DFT results

Formula & Symmetry & Functional & Computed gap between filled and empty bands at the mesh's k-points, which can be wider than the band gap (0 if under 0.1 eV) [eV] \\
\hline
monoclinic double perovskite CoPb$_{2}$TeO$_{6}$ & No. 14 & PBE+U & 1.83 \\